[HSE06 + SOC] arsenic incorporated in the film on the silicon site surrounded by 4 titanium and 4 silicon atoms (site 10) in sample 6 of silicon contacted with amorphous Ti0.50Si0.50: segregation energy from the bulk = -0.566 eV, shift of the electron barrier = -0.0282 eV